crystal; symmetry; functional; remark; average DOS within approximately ±0.2 eV of the Fermi level [states/eV per atom]
WO2 (tungsten dioxide); No. 141; HSE06; -; 0.206
ZrNiGe2; No. 129; r2SCAN; doubtful; 0.597